First-principles data

We ran r2SCAN+rVV10 shifted to the HSE06 gap on SrLaAgTe3 (Pnma, #62) and found that its n∞ is 2.80, its high-frequency dielectric constant ε∞ is 7.85, its refractive index at a wavelength of 589 nm is 3.24, its zero-frequency electronic birefringence Δn(0) is 0.025, its birefringence (λ = 589 nm) is 0.121 and its E_onset (direct absorption, α = 1/μm) is 1.98 eV.